InAsO4 (space group Cmcm), Pb substituting for In, 1 in 8 | MS-PBEl (remark: doubtful: it includes the strain energy of another functional's geometry) | substitution energy E_sub: 2.3 eV
V₅RhPt₄(101) surface (space group P4/mmm), slab thickness = 10.6 Å | PBEsol | electron work function: 4.6 eV
ordered Sn₀.₅Ge₀.₂₅Si₀.₂₅(010) surface (space group P2₁/m), 8.6 Å film with H-terminated surfaces | HSE06 | theoretical E_g^dir: 1.760 eV | E_surf with the bulk solid and H₂ molecules as reference states: 0.317 J/m^2
Ni3PdCu2Sn2 (space group Pn-3m) | SCAN+rVV10 (remark: doubtful: it includes the strain energy of another functional's geometry) | formation energy referenced to the Fm3̄m phases of Ni₂CuSn and Pd₂CuSn: 38.26 meV atom⁻¹
In3AlN4 (space group Pm), neutral In vacancy (site 6 of 6), 32-atom cell, from the pure elements | MS-B86bl (remark: doubtful: it includes the strain energy of another functional's geometry) | formation energy: 5.2 eV
romarchite (SnO), germanium-for-tin substitution, 1-in-16 replacement | rVV10 | substitution energy E_sub: 0.5 eV
La₂Rh₃Ge (space group R3̄m), neutral interstitial boron atom, 24 atoms per supercell, pure elements as reference | PET-OMat-S (machine-learned potential) | formation energy: 1.7 eV
pyrite-type ZnO₂(001) surface, slab thickness = 4.9 Å | WC | theoretical E_g^dir: 2.518 eV
Y2Si2O7 (space group P21/m), Cd substituting for Y, 1 in 8 | r2SCAN | total spin magnetic moment of the cell: 1 Bohr magnetons | max. atomic spin moment m_s: 0.229 Bohr magnetons
ZrTeS4 (space group P2/m), sheet, 3 layers | rVV10 | theoretical electronic band gap: 1.1 eV
Rb₃Bi, (110) surface slab, thickness ≈ 10 Å | PBEsol+D3(BJ) | theoretical electronic band gap: 0.0 eV
Ba₂GaSe(001) surface (space group Cmcm), slab thickness = 9.1 Å | HSE06 (remark: doubtful: this k-mesh is coarse for a metal) | electron work function: 2.1 eV
La₄Ir₃RhAu₂ (space group Cm) | r2SCAN-L | E_f: -0.8 eV atom⁻¹
wurtzite MgSe (space group P6₃mc), sulfur-for-selenium substitution, 4.17% S-doped | r2SCAN | theoretical max. energy gap near E_F: 3.370 eV | theoretical E_LUMO − E_HOMO: 3.370 eV [measured: undoped MgSe (zincblende, F-43m): band gap = 4.0 eV]
La4YSn3 (space group I4/mcm), (101) surface, 8.3 Å film | PBEsol | electronic density of states near the Fermi level (within about 0.2 eV): 1.140 states/eV per atom
Hf₁₀Ga₆N (space group P3̄1m) | PBEsol (remark: without LO-TO splitting) | highest optical phonon frequency at Γ: 453 cm^-1
Zr2Ni2Sn (space group P42/mnm), (100) surface, 10.5 Å film | SOGGA | electron work function: 3.6 eV
rock-salt InAs, bismuth-for-indium substitution, 1-in-16 replacement | PBEsol | length of lattice vector a: 5.663 Å | average distance from the impurity site to the 6 nearest atoms: 2.897 Å | atomic volume change ΔΩ/Ω_0: 0.781 %
MgAc₂O₄ (space group I4/mmm) | HSE06 | theoretical electronic band gap: 3.9 eV
ordered Ga₂.₅Al₁.₅N₃As (space group P3m1), sulfur-for-arsenic substitution (next to 4 Ga), 1-in-6 replacement | r2SCAN | substitution energy E_sub: -2.3 eV
WRh₃ (space group C2/m), neutral interstitial nitrogen atom, 32-atom supercell | r2SCAN+D3(BJ) | electronic density of states near the Fermi level (within about 0.4 eV): 0.714 states/eV per atom
AmP (space group Fm3̄m) | HSE06 | max. atomic spin moment m_s: 5.953 Bohr magnetons
Au6Ag5In, (001) film, about 12 Å thick ({110} on the underlying tetragonal axes), with Hg for the outermost Au | HISS (remark: doubtful) | electronic density of states near the Fermi level (within about 0.2 eV): 0.247 states/eV per atom
MgCu₉In₂ (space group C2/m), neutral indium antisite on the copper site (site 3 of 3), 36 atoms per supercell, pure elements as reference | PET-OMat-S (machine-learned potential) | formation energy: 0.3 eV